Computed values

Within DD-r2SCANH with spin-orbit coupling, Cd3SF4 (No. 166) is found to have an Eg^dir − Eg (DD-r2SCANH) of 0.00 eV.